| crystal | symmetry | system | functional | DOS within ~0.4 eV of E$_F$ [states/eV per atom] |
|---|---|---|---|---|
| IrCuAl$_2$ | P4/mmm | Zn$_\text{Al}$, Zn doping level: 25% | SCAN | 0.249 |
| Zr$_2$CuSe$_4$ | Fd$\bar{3}$m | - | PBEsol | 0.377 |